DFT results

At the MACE-MPA-0 (machine-learned potential) level, the (100) surface plane of AuCoZr4 [I422, tetragonal] (6.7 Å film) shows an E_surf of 1.57 J m⁻².